Measurements on BaF2 (Fm-3m) find a density of 4.89 g/cm³ (fluorite, single crystal) and a = 6.19 Å. When fluorite-type BaF2 is calculated with DFT (PBEsol), the density is 5.053 g/cm³, the mean distance to the nearest neighbour is 2.655 Å, the lattice constant a is 6.131 Å and the mean distance from the Ba site to its 8 nearest neighbours is 2.655 Å.